First-principles data

formula & system & functional & remark & result \\
\hline
OH-terminated amorphous HfO2 (6.7 OH nm⁻²) & tetrakis(tert-butoxo)hafnium adsorbed on a full inhibitor layer of butanethiol (bound by BuSH + OH* → C4H9S* + H2O; 3.3 per nm²), less one molecule per cell,, 1.19 nm² cell, gas at 10 Pa & transition-state theory on r2SCAN+rVV10 & not checked against measurements; crowded by its periodic images; one patch of a glass that a learned potential made; with estimated vibrations & log₁₀ of the equilibrium fractional surface coverage of the undissociated molecule at 250 °C, reactions excluded -8.0 \\
clean Ru(0001) & tricarbonyl(1,3-cyclohexadiene)ruthenium adsorbed on a full inhibitor layer of aniline (bound by aniline → C6H6N* + ½ H2; 1.9 per nm²), 1.57 nm² cell, gas at 10 Pa & transition-state theory on r2SCAN+rVV10 & not checked against measurements; with estimated vibrations & log₁₀ of the equilibrium fractional surface coverage of the undissociated molecule at 250 °C, reactions excluded -6.1 \\
amorphous MoO3 surface bearing 4.1 OH groups per square nanometer, a model of the native oxide on Mo metal & acetylacetone (enol) adsorbed, 1.46 nm² cell, gas at 10 Pa & transition-state theory on optB88-vdW//r2SCAN+rVV10 & not checked against measurements; a structure isn't fully relaxed; one patch of a glass that a learned potential made & log₁₀ of the equilibrium fractional surface coverage of the undissociated molecule at 250 °C, reactions excluded -4.4 \\
low-cristobalite SiO2(101) carrying 4.9 single (non-geminal) silanols per nm² & aniline adsorbed, 1.63 nm² cell, gas at 10 Pa & transition-state theory on HSE06-D3(BJ)//r2SCAN+rVV10 & not checked against measurements & log₁₀ of the equilibrium fractional surface coverage of the undissociated molecule at 250 °C, reactions excluded -5.3 \\
amorphous Al2O3 with 7.2 OH per nm² & Mo(CO)6 adsorbed on a full inhibitor layer of hexafluoroacetylacetone (enol) (bound by Hhfac + OH* → C5HO2F6* + H2O; 2.7 per nm²), less one molecule per cell,, 1.11 nm² cell, gas at 10 Pa & transition-state theory on HSE06-D3(BJ)//r2SCAN+rVV10 & not checked against measurements; one patch of a glass that a learned potential made; the slab has a lower form; with estimated vibrations & log₁₀ of the equilibrium fractional surface coverage of the undissociated molecule at 250 °C, reactions excluded -9.6 \\
bare W(110) & Mo(CO)6 adsorbed on a full inhibitor layer of 1,2,4-triazole (bound by triazole → C2H3N3*; 2.7 per nm²), 1.48 nm² cell, gas at 10 Pa & transition-state theory on optB88-vdW//r2SCAN+rVV10 & not checked against measurements; with estimated vibrations & log₁₀ of the equilibrium fractional surface coverage of the undissociated molecule at 250 °C, reactions excluded -6.9 \\
OH-terminated amorphous Ta2O5 (4.7 OH nm⁻²) & MoCl5 adsorbed on a full inhibitor layer of ethanol (bound by EtOH + OH* → C2H5O* + H2O; 4.7 per nm²), 1.27 nm² cell, gas at 10 Pa & transition-state theory on rev-vdW-DF2//r2SCAN+rVV10 & not checked against measurements; it binds more strongly between the inhibitors; one patch of a glass that a learned potential made; rates may be too high at low temperature; the slab has a lower form; with estimated vibrations & log₁₀ of the equilibrium fractional surface coverage of the undissociated molecule at 400 °C, reactions excluded -10.0 \\
β-Si3N4(0001) with 6.0 OH and 6.0 NH per nm² & tetrakis(dimethylamido)molybdenum adsorbed, 1.50 nm² cell, gas at 10 Pa & transition-state theory on optB88-vdW//r2SCAN+rVV10 & not checked against measurements; the slab has a lower form & log₁₀ of the equilibrium fractional surface coverage of the undissociated molecule at 250 °C, reactions excluded -4.3 \\
clean Pt(111) & tetrakis(dimethylamido)hafnium adsorbed on a full inhibitor layer of 3-hexyne (bound by hexyne → C6H9* + ½ H2; 3.0 per nm²), 1.67 nm² cell, gas at 10 Pa & transition-state theory on r2SCAN+rVV10 & not checked against measurements; with estimated vibrations & log₁₀ of the equilibrium fractional surface coverage of the undissociated molecule at 250 °C, reactions excluded -8.5 \\
clean Cu(111) & HfI4 adsorbed on a full inhibitor layer of ethanol (bound by EtOH → C2H5O* + ½ H2; 4.7 per nm²), less one molecule per cell,, 1.48 nm² cell, gas at 10 Pa & transition-state theory on r2SCAN+rVV10 & not checked against measurements; the inhibitors move aside, over an unknown barrier; with estimated vibrations & log₁₀ of the equilibrium fractional surface coverage of the undissociated molecule at 250 °C, reactions excluded 0.0 \\
bare Mo(110) & MoO2Cl2 adsorbed on a full inhibitor layer of butylamine (bound by BuNH2 → C4H10N* + ½ H2; 5.9 per nm²), 1.54 nm² cell, gas at 10 Pa & transition-state theory on rev-vdW-DF2//r2SCAN+rVV10 & not checked against measurements; it binds more strongly between the inhibitors; the adsorbed precursor is ionized, so this holds only at about one per cell; with estimated vibrations & log₁₀ of the equilibrium fractional surface coverage of the undissociated molecule at 400 °C, reactions excluded -8.7 \\
bare TiN(100) surface & MoO2Cl2 adsorbed on a full inhibitor layer of 1-hexyne (bound by BuCCH → C6H9* + ½ H2; 5.6 per nm²), 1.78 nm² cell, gas at 10 Pa & transition-state theory on rev-vdW-DF2//r2SCAN+rVV10 & not checked against measurements; with estimated vibrations & log₁₀ of the equilibrium fractional surface coverage of the undissociated molecule at 400 °C, reactions excluded -10.1 \\